Computed values

- ZnTe [F-43m], in tension along [100], other stresses relaxed: r²SCAN d(Zn–Te) of the most stretched bond at tensile strain ε = 12.5% 2.702 angstrom, d(Zn–Te) of the most stretched bond at tensile strain ε = 15% 2.718 angstrom, d(Zn–Te) of the most stretched bond at tensile strain ε = 17.5% 2.736 angstrom, d(Zn–Te) of the most stretched bond at tensile strain ε = 20% 2.754 angstrom, d(Zn–Te) of the most stretched bond at tensile strain ε = 22.5% 2.774 angstrom, d(Zn–Te) of the most stretched bond at tensile strain ε = 25% 2.795 angstrom